First-principles data

An O atom (bonded to 1 In, 1 Ga and 1 Zn at 1.86 to 2.14 Å) in a-InGaZnO (In:Ga:Zn = 1:1:4) (non-defective cell, melt-quench realization 4) was studied in LAK on r2SCAN geometries (remark: such values missed their lab check; a learned potential made the glass), where its quadrupole coupling C_Q of ¹⁷O equals 4.47 MHz.

A Zn atom (bonded to 5 O; 2.94 Å from the defect) at an O vacancy holding two H (charge 0; as two H on metals; the missing O was bonded to 2 In and 2 Zn; nearest metals Zn at 1.9 Å, In at 2.1 Å, In at 2.2 Å, Zn at 3.0 Å and Zn at 3.3 Å) in amorphous In-Zn-O with In:Zn = 1:2 was studied in DFT (r2SCAN) (remark: such values missed their lab check; a learned potential made the glass), where its quadrupole coupling C_Q of ⁶⁷Zn equals -17.3 MHz and its field-gradient asymmetry η equals 0.40.

gaseous YF (name: yttrium monofluoride) was studied in CCSD(T)//ωB97X-D3(BJ) (remark: not checked against measurements), where its vertical ionization energy equals 6.73 eV and its vertical electron affinity equals 0.28 eV.

Mg,O-codoped wurtzite AlN with 4.17% of the cation sites occupied by Mg and 4.17% of the anion sites by O (stress-free, one Al₄₆Mg₂N₄₆O₂ SQS, homogeneous ferroelectric reversal along the path through the layered-hexagonal nonpolar reference) was studied in DFT (LDA) (remark: not checked against measurements), where its switching barrier equals 169.8 meV per formula unit and its energy of the reversed state relative to the start, with the dopants left in place equals -0.1 meV per formula unit.

Within r2SCAN on HSE06 geometries, the complex formed by a nitrogen dopant on an oxygen site and a vacant oxygen site in beta-Ga₂O₃ (C2/m, no. 12) (charge +2, spin 1/2, on the O site with 4 Ga at a mean 2.01 Å and the O site with 3 Ga at a mean 1.87 Å, about C1 symmetry, nucleus: Ga with 4 O at 1.83 to 1.87 Å, 3.33 Å from the atom with the most spin) is found to have a quadrupole coupling eQVzz/h of ⁶⁹Ga of -16.5 MHz and a net spin on the atom (in its Voronoi cell) of -0.001 electrons.

Within harmonic transition-state theory on RPBE//rev-vdW-DF2, the reaction MoCp2* → Mo(Cp)* + (Cp)* on Mo(111) is found to have a log10 of the forward rate constant in s⁻¹ (200 °C) of 7.6, a log10 of the forward rate constant in s⁻¹ (300 °C) of 8.6, a log10 of the forward rate constant in s⁻¹ (400 °C) of 9.2 and a log10 of the backward rate constant in s⁻¹ (300 °C, per site at unit coverages) of -2.6.

Within HSE06 on r2SCAN+rVV10 geometries, m-phase HfO₂ (P21/c), V dopant at 12.5% of cation sites, compensating cation vacancies at 3.12% of cation sites (fully relaxed, single Hf₂₇V₄O₆₄ SQS) (remark: not checked against measurements) is found to have an energy relative to the polar Pca21 phase of -75.4 meV per formula unit.

Within PBEsol (partly with r2SCAN force constants) + T-matrix and Boltzmann transport, Zn on Be's site in wurtzite BeO (P63mc) (charge -2, no free-carrier scattering, averaged over directions) (remark: the same calculation in r2SCAN missed its lab check on dopants that give free carriers; the defect's scattering is probably a little low) is found to have a threshold defect concentration (lowering the lattice thermal conductivity at 300 K by 10%) of 2.9e+18 cm⁻³ and a threshold defect concentration (lowering the lattice thermal conductivity at 300 K by 50%) of 3.4e+19 cm⁻³.

A vacant phosphorus site in ZB InP (charge +3, atom: P with 4 In at 2.49 to 2.61 Å, 4.2 Å from the defect) was studied in DFT (r2SCAN), where its Bader charge of P (ground state) equals -0.80 e and its change in the Bader charge of P (from the perfect crystal) equals 0.02 e.

Within PBEsol ΔSCF on r2SCAN+rVV10 geometries, a surface Si atom (bonded to H and 2 Si, and to O of the adsorbate; 0.1 Å above the adsorbate-free surface's top heavy atom) beside reacted CO2 (inserted into a surface Si-Si bond) on H/Si(100)-(2×1) (1 ML, one H per dimer atom) (adsorbate coverage of 0.85 per nm²) (remark: other products may be lower) is found to have a core-level Si 2p3/2 binding energy (from the vacuum level of the adsorbate-free surface, calibrated to one measured line) of 105.11 eV and a core-level Si 2p3/2 binding-energy shift (relative to the substrate's own line) of 1.12 eV.

The reaction aniline → NHPh* + H* (by N-H scission, opening one of the surface's Si-O bonds) on amorphous SiO2 with 4.1 Si-CH3 per nm² (1.45 nm² cell, gas at 10 Pa) was studied in transition-state theory on ωB97M-V//r2SCAN+rVV10 (remark: r2SCAN+rVV10 missed its lab check on sticking probabilities; may include the release of crowding strain; one patch of a glass that a learned potential made; the saddle covers only part of the step; the slab may have a lower form), where its Arrhenius activation energy of the reaction from the adsorbed state (250 °C) equals 1.23 eV, its log10 of the rate constant of the reaction from the adsorbed state in s⁻¹ (250 °C) equals -0.3, its log10 of the reverse rate constant in s⁻¹ (250 °C) equals 4.5 and its log10 of the forward rate per site in s⁻¹, ignoring the reverse reaction (250 °C) equals -5.0.

Al on Si's site next to Si on N's site in beta-Si3N4 (P63/m) (charge +2, C1 symmetry, local vibrational mode: the 3rd highest of 3, mostly of atoms other than the defect's Al, in a phonon gap) was studied in HSE06 at r2SCAN's lattice (remark: its lab check passed, but had no case like this; may lie within the host's longitudinal optical band), where its harmonic wavenumber equals 780 cm-1.

an O vacancy with added H near the interface of amorphous HfO2 on amorphous InGaZn4O7 (0.1 Å into the amorphous InGaZn4O7 from interface 2) was studied in HISS (remark: one site in one model; one charge is only metastable; the glass itself may hold the carrier; the passivant doesn't stay bonded at the defect; includes a wider rearrangement of the stack; its depth differs with its charge; the same calculation in HSE06 missed its lab check), where its transition level above valence band of amorphous InGaZn4O7 (+3/+1) equals 3.44 eV.

F* on a-Al₂O₃, OH density 7.2 nm⁻² (0.90 adsorbates per nm²) was studied in r2SCAN+rVV10 (remark: one small patch, and a learned potential made the glass; the surface is metastable, as it has a lower form; a bond of the surface opens), where its shortest bond from adsorbate F to surface Al equals 1.67 Å.

gaseous AsH2(OEt) (name: ethoxyarsine) was studied in ωB97X-D3(BJ), where its zero-point energy equals 2.367 eV.

Within rev-vdW-DF2, an ordered monolayer of the amine C12H27N (R-NH2 → RNH2*, R = dodecyl) on (1̄11) face of bare monoclinic ZrO₂ (Γ = 2.25 molecules nm⁻², 1/cell) (remark: this kind of calculation missed its lab check) is found to have a monolayer thickness (from the uncoated surface's top atom to the molecules', not counting H) of 7.3 Å.